Q: What does DFT-r2SCAN give for Ba2GaAl4Si3 (P-4m2)?
A: The imaginary part of the interband dielectric function at 0.5 eV is 32, the imaginary part of the interband dielectric function at 0.75 eV is 29, the imaginary part of the interband dielectric function at 1 eV is 24, the imaginary part of the interband dielectric function at 1.25 eV is 20, the imaginary part of the interband dielectric function at 1.5 eV is 17 and the imaginary part of the interband dielectric function at 2 eV is 21.

Q: What does DFT-r2SCAN give for Ti₂VCu (P4/mmm)?
A: The unscreened free-electron (Drude) plasma energy is 2.54 eV, the lowest bare plasma energy over all polarisations is 2.41 eV, the lowest plasmon energy is 15.37 eV, the αs (opaque sample) is 45 %, the daylight transmission at 10 nm thickness is 23 % and the width of the energy range where the principal components of Re ε differ in sign is 0.00 eV.

Q: What does DFT-r2SCAN give for zeta-Mn₂N?
A: The elastic stiffness C11 is 212 GPa, the elastic stiffness C12 is 68.4 GPa, the elastic stiffness C13 is 50.1 GPa, the elastic stiffness C22 is 226 GPa, the elastic stiffness C23 is 56.8 GPa and the elastic stiffness C33 is 216 GPa.

Task: estimate the r2SCAN+U result for VSiO(PO₄)₂ (P4/ncc).
Answer: average partial charge on vanadium by Bader partitioning 2.21 e, average partial charge on silicon by Bader partitioning 3.37 e, average partial charge on phosphorus by Bader partitioning 3.92 e and average partial charge on oxygen by Bader partitioning -1.49 e

Q: What does DFT-r2SCAN give for LaAuSi2 (Cmcm)?
A: The per-atom electron population of the occupied Si(3p) states is 2.9 and the DOS-weighted average of E − EF over occupied Si 3p states is -3.73 eV.

Q: What does DFT-r2SCAN give for UFeB₄ (Pbam)?
A: The average partial charge on uranium by Bader partitioning is 1.70 e, the average partial charge on iron by Bader partitioning is 0.44 e and the average partial charge on boron by Bader partitioning is -0.53 e.

Task: estimate the DFT-r2SCAN result for Ag3NbI2F6 (C2/m).
Answer: me* (4° from c*) 9.3 m0 and me* at 4° from a 29 m0

Q: What does DFT-r2SCAN give for Fe₄RhPd₄ (I4/mmm)?
A: The average partial charge on iron by Bader partitioning is 0.52 e, the average partial charge on rhodium by Bader partitioning is -0.29 e and the average partial charge on palladium by Bader partitioning is -0.44 e.

Task: estimate the r2SCAN+U result for GaVMoO6 (P42nm).
Answer: V–O nearest-neighbor distance 1.88 Å, Mo–O nearest-neighbor distance 1.90 Å and Ga–O nearest-neighbor distance 1.94 Å

Q: What does DFT-r2SCAN give for HgRhTeO₆ (C2/c)?
A: The energy above the convex hull is 30 meV atom⁻¹, the crystal binding energy relative to isolated atoms is 3.64 eV atom⁻¹, the ρ_calc is 7.58 g/cm³ and the formation enthalpy with spin-orbit coupling is -0.827 eV atom⁻¹.

Q: What does DFT-r2SCAN give for Nb2BAs (P63/mmc)?
A: The product of resistivity and electron mean free path along the least favourable axis is 28.7 ×10⁻¹⁶ Ω m².

Q: What does DFT-r2SCAN give for Ti₆AlBi (Amm2)?
A: The average partial charge on titanium by Bader partitioning is 0.48 e, the average partial charge on aluminum by Bader partitioning is -1.25 e and the average partial charge on bismuth by Bader partitioning is -1.65 e.

Task: estimate the DFT-r2SCAN result for MgFeIr6 (P4/mmm).
Answer: elastic stiffness C11 386 GPa, elastic stiffness C12 228 GPa, elastic stiffness C13 222 GPa, elastic stiffness C33 397 GPa, elastic stiffness C44 175 GPa and elastic stiffness C66 183 GPa

Task: estimate the r2SCAN+rVV10 result for Ba₂In₂Bi₂P (C2/m).
Answer: ε1 at 633 nm 1.6 and optical dielectric constant (imaginary part, 633 nm) 9.7

Q: What does r2SCAN+rVV10 give for Rb2LiTlBr5 (Cmc21)?
A: The average volume per atom is 32.6 Å³/atom.

Task: estimate the r2SCAN+U result for BiNiB₃O₇ (Aem2).
Answer: density-of-states mass of conduction electrons 0.73 m0, effective density of states at the conduction band edge at room temperature 1.6e+19 cm⁻³, spacing of the two lowest conduction bands in the spin channel of the CBM 1.00 eV, effective mass (holes) 7.4 m0, effective hole mass for density of states calculations 8.9 m0 and Nv at room temperature 6.6e+20 cm⁻³

Q: What does DFT-r2SCAN give for Ti3CO3 (P21/m)?
A: The EFG tensor eigenvalue Vzz for C is 0.25 ×10²¹ V/m² and the ηQ(C) is 0.76.

Task: estimate the r2SCAN+rVV10 shifted to the HSE06 gap result for Cs₃UNp₂Se₆ (C2/m).
Answer: index of refraction at 21° to the a-axis for a wavelength of 589 nm 2.24, refractive index n for 589 nm light polarised at 35° to the c axis 2.32 and RI at 589 nm (vibration direction 14° from b) 2.50

Task: estimate the DFT-r2SCAN result for AgPO₃ (P2₁/c).
Answer: per-atom electron population of the occupied Ag(4d) states 9.9, band center ε_4d − E_VBM of occupied Ag states -1.13 eV, per-atom electron population of the occupied P(3p) states 1.1, band center ε_3p − E_VBM of occupied P states -6.67 eV, per-atom electron population of the occupied O(2p) states 4.9 and band center ε_2p − E_VBM of occupied O states -4.25 eV

Q: What does DFT-r2SCAN give for Ca₂Pt₆Sb (C2/m)?
A: The magnitude of CQ(Sb) is 146 MHz and the highest pure quadrupole resonance frequency of antimony is 43.0 MHz.

Task: estimate the DFT-r2SCAN result for C₆H₅Br₃Se (C2/c).
Answer: non-SOC r2SCAN band gap 1.83 eV

Task: estimate the DFT-r2SCAN result for LaZn2Ge2 (I4/mmm).
Answer: unscreened free-electron (Drude) plasma energy 6.52 eV, lowest bare plasma energy over all polarisations 2.89 eV, lowest plasmon energy 13.62 eV, plasmonic quality factor −ε1/ε2 at 633 nm 0.34, αs (opaque sample) 33 % and daylight transmission at 10 nm thickness 21 %

Task: estimate the DFT-r2SCAN result for Ta₁₁W (Cmmm).
Answer: elastic stiffness C11 306 GPa, elastic stiffness C12 155 GPa, elastic stiffness C13 170 GPa, elastic stiffness C22 305 GPa, elastic stiffness C23 168 GPa and elastic stiffness C33 289 GPa

Q: What does DFT-r2SCAN give for Cs₅PtAu₂ (Pbam)?
A: The average volume per atom is 45.4 Å³/atom.